Computed values

## amorphous SiO2 with 1.4 × 10¹⁴ free OH groups/cm², etch step (*O)3SiF + HF(g) + HF(g) → (*O)2SiF2 + *OH + HF(g) (HF breaking the Si-O back bond, with a second HF as the proton's relay), at the Si that starts bonded to F at 1.58, O at 1.63, O at 1.63 and O at 1.65 Å, whose 1.65 Å bond breaks, 1.45 nm² cell
r2SCAN+rVV10 results
remark: not checked against measurements; a lower adsorbed state, with the proton already passed, may exist; one patch of a glass that a learned potential made; one site of one small amorphous model; the surface is metastable, as it has a lower form
energy change on co-adsorbing the two unreacted molecules (negative means bound): -0.98 eV

## Si(100)-(2×1) surface with every surface dimer terminated by one H per atom, etch step (*Si)2(*SiH)SiH + HF(g) + H2O(g) → (*Si)2SiHF + *SiH2 + H2O(g) (HF breaking the Si-Si dimer bond, with H2O as the proton's relay), 1.18 nm² cell
r2SCAN+rVV10 results
remark: not checked against measurements
total co-adsorption energy of the two molecules in the initial state, negative for binding: -0.72 eV
reaction energy ΔE = E(separated products) − E(separated reactants): -1.25 eV
reaction energy from the separated reactants to the adsorbed products, before desorption: -1.51 eV
energy change on desorption of the gaseous product: 0.25 eV